Calculated properties

| compound | symmetry | system | method | remark | result |
|---|---|---|---|---|---|
| NaAl11N12 | R3, #146 | dopants on mutually distant sites | r2SCAN+rVV10 | - | max. atomic spin moment m_s 0.582 μ_B |
| Ni2CuSb | - | (110) film, about 10 Å thick | MS-PBEl | - | workfunction 4.6 eV |
| MgNi5As2 | C2/m, #12 | - | HSE06 hybrid DFT | - | calculated band gap 0.0 eV |
| 1T-TiTe2 | P-3m1 | Ge substituting for Ti, 11.1% Ge | rVV10 | - | DOS within ~0.4 eV of E_F 0.515 states/eV per atom |
| Sc2HfN2 | R-3m, #166 | V(Sc)^× center, 35-atom supercell | r2SCAN meta-GGA | - | average outward breathing displacement of the defect's nearest neighbours 0.094 Å; maximum atomic displacement in the host lattice 0.094 Å |
| TiMnO4 | Cccm, #66 | V(Ti)^× center, relative to the pure elements, supercell of 36 atoms | GGA-PBEsol | - | formation enthalpy 11.6 eV |
| PbSnSeTe | R-3m, #166 | Br(Te) center (next to 6 Sn), 1 in every 8 substituted | HSE06 hybrid DFT | doubtful: it includes the strain energy of another functional's geometry | ΔE_sub 0.1 eV |
| MgSnGeO3 | Cm, #8 | - | GGA-PBEsol | - | 50th-percentile optical transition energy 4.871 eV; reciprocal of the direction-averaged inverse hole effective mass 1.532 m0 |
| ZrFeOs2B2 | Cmmm, #65 | - | r2SCAN meta-GGA | - | DOS within ~0.4 eV of E_F 0.471 states/eV per atom; spin polarisation in the vicinity of the Fermi level -20.46 %; max. atomic spin moment m_s 2.195 μ_B |
| neptunium(IV) oxide | Fm-3m, #225 | (110) face, film thickness 9.4 Å | HSE06 hybrid DFT | - | max. atomic spin moment m_s 2.651 μ_B |
| SrAgCrTe3 | P21/m | (010) surface, 4.2 Å film | DFT-LDA | - | calculated band gap 0.0 eV |
| Li2SiTeO6 | R3 | neutral Si vacancy, 70-atom cell | MS-PBEl | - | net μ_spin per cell 4 μ_B; max. atomic spin moment m_s 0.581 μ_B |
| GdLuO3 | Pnma, #62 | (001) face, film thickness 11.2 Å | GGA-PBEsol | - | surface energy σ 1.3 J/m² |
| ruthenium monoboride | P6_3/mmc, #194 | (10-10) face, film thickness 12.3 Å | WC | - | DOS within ~0.2 eV of E_F 0.432 states/eV per atom |
| Sn3Ge3Se4Te2 | Cm, #8 | - | vdW-DF2 | doubtful: it includes the strain energy of another functional's geometry | heat of formation -0.3 eV atom⁻¹ |
| Zr15TaHg16 | I4/mmm, #139 | - | r2SCAN+rVV10 | - | DOS within ~0.4 eV of E_F 0.873 states/eV per atom |
| InGaS2 | P21/m | (010) surface, 9.2 Å film | r2SCAN meta-GGA | - | E_vac − E_VBM 5.0 eV |
| Mg7InCu2Ga2 | I222, #23 | pair in the close arrangement | r2SCAN meta-GGA | doubtful | pair interaction energy E_int (negative values indicate attraction) 0.189 eV |
| Na3As-type sodium phosphide | - | - | GGA-PBEsol | - | calculated largest energy gap near the Fermi level 0.450 eV; calculated E_gap (HOMO-LUMO) 0.450 eV |
| SrCoSeO6 | P312, #149 | - | r2SCAN+rVV10 | doubtful: the run may have ended in a false, metastable or unconverged electronic or spin state | DOS within ~0.4 eV of E_F 0.312 states/eV per atom; spin polarisation in the vicinity of the Fermi level -95.10 %; max. atomic spin moment m_s 0.658 μ_B |
| CaMgY2 | P4mm, #99 | V(Y)^× center (next to 4 Mg and 8 Y), 32-atom supercell | HSE06 hybrid DFT | - | DOS within ~0.4 eV of E_F 1.085 states/eV per atom |
| ZrCuGaGe | P4/nmm, #129 | V(Ge)^× center, 32-atom supercell | r2SCAN meta-GGA | - | average outward breathing displacement of the defect's nearest neighbours -0.046 Å; maximum atomic displacement in the host lattice 0.096 Å |
| K2TeIBr3 | Fmm2, #42 | - | DD-r2SCANH | - | calculated band gap 3.5 eV |
| TiIrRhIn | I-4m2, #119 | Mo(Ti) center, 1 in every 8 substituted | r2SCAN meta-GGA | doubtful | net μ_spin per cell 1.334 μ_B |